Calculated properties

PBEsol on HSE06 geometries run on rutile titania, Os(Ti), charge +2, spin 1, about C2h symmetry, nucleus: Os with 6 O at 1.87 to 1.95 Å, part of the defect and with the most spin (remark: transition-metal guests' couplings missed their lab check; the orbital term is left out, and may be large; the isotropic part lacks core polarization) finished: Os-189 anisotropic HFCC b (A∥ = a + 2b) = 34.7 MHz
r²SCAN ΔSCF on r²SCAN+rVV10 geometries run on hydroxylated α-Al2O3(0001), with 15.3 bridging OH per nm², Al atom (in C2H5Al; bonded to C, and to 3 O of the surface) of the adsorbed product of the step O-H* + O-AlEt2* → (O)2AlEt* + C2H6 (earlier: AlEt3 monomer binds at O-H and loses Et as C2H6), coverage 0.73 per nm² (remark: its lab check passed, but had no case like this; the product may have lower forms) finished: Al 2p3/2 BE shift from the substrate signal = -0.38 eV, initial-state contribution to the Al 2p3/2 core-level shift relative to the substrate peak = -0.66 eV